Simulation summary

compound, symmetry, system, method, remark, electron affinity [eV]
In4AlN5, I-4m2, "(100) surface, 5.1 Å film", HSE, "doubtful: the cells may differ in a second way, such as a distortion that only some of them made, so their differences needn't come from the stated change", 4.30
Ag3PTe4 (1 0 0) surface, #31, t_film = 8.6 Å, r²SCAN, -, 3.59
LuSeO3F (0 1 0) surface, #11, t_film = 13.8 Å, r²SCAN, -, 2.63
RhAsP (0 1 0) surface, #14, t_film = 11.8 Å, HSE, -, 4.92
Sr2MgS3 (10-10) surface, #164, t_film = 7.0 Å, r2SCAN+D3(BJ), -, 2.33
AgCd2GaO4, I-42m, "(100) surface, 5.1 Å film", HSE, -, 4.99
Cd2HgSSe2, Cmc21, "(010) surface, 3.7 Å film", sX-LDA, -, 4.11
In2PAs (1 1 0) surface, #29, t_film = 10.3 Å, r2SCAN+rVV10, -, 4.46
BiSb2GaTe6, #8, "two-dimensional (2D) nanosheet, 2 monolayers", BEEF-vdW, -, 4.54
Cs4BeP2 (11-20) surface, #166, t_film = 6.0 Å, GGA-PBEsol, -, 1.05
GeS, -, two-dimensional (2D) nanosheet, HISS, doubtful, 3.83
CsGaBiH (11-20) surface, #156, t_film = 13.6 Å, MGGAC, -, 2.25
Al4PAs2Sb (1 0 0) surface, #121, t_film = 11.5 Å, SG4, -, 4.70
Cs2AgCuBr6 (1 0 0) surface, #139, t_film = 11.1 Å, r²SCAN, -, 6.00
CsThS2F (0 1 0) surface, #11, t_film = 4.2 Å, GGA-PBEsol, -, 2.19
VMoO5 (0 1 0) surface, #8, t_film = 3.7 Å, GGA-PBEsol, -, 5.06
ULa2O6, P-3m1, "(11-20) surface, 5.9 Å film", GGA-PBEsol, -, 3.78
SrYAuSe3 (0 1 0) surface, #11, t_film = 8.2 Å, optB88-vdW, -, 3.94
BaSrZn2SiSn (11-20) surface, #156, t_film = 4.4 Å, r²SCAN, -, 2.52
Rb4KH5 (11-20) surface, #166, t_film = 4.1 Å, HISS, -, 0.75
GaSe, -, two-dimensional (2D) nanosheet, HSEsol, -, 3.40
GaAl3N2P2 (11-20) surface, #156, t_film = 7.0 Å, HSE, -, 3.47
Sr2PdO3 (0 1 0) surface, #71, t_film = 8.0 Å, GGA-PBEsol, -, 3.28
SnGeSe4, #15, "two-dimensional (2D) nanosheet, 1-layer slab", HSE12, -, 5.23
HfTiSSe3, C2/m, "sheet, 2 layers", HSE06+D3, -, 5.23
InBr2 (0 0 1) surface, #52, t_film = 10.3 Å, HISS, -, 3.37
Rb2MgCdF6 (1 1 0) surface, #225, t_film = 6.0 Å, GGA-PBEsol, -, 3.71
Li2SiO3 (1 1 0) surface, #36, t_film = 14.0 Å, HSE06@PBE, -, 1.20
Al3BN2P2, P3m1, "(11-20) surface, 6.6 Å film", r2SCAN+D3(BJ)-ATM, -, 3.30
Ag2Cr2SiS6, C2/m, "(010) surface, 15.4 Å film", MS1, not the ground state, 4.19
In2ZrF6 (0 1 0) surface, #12, t_film = 11.6 Å, HSE12s, -, 3.19
SrCuBiSe3 (0 1 0) surface, #11, t_film = 4.1 Å, optB88-vdW, -, 3.42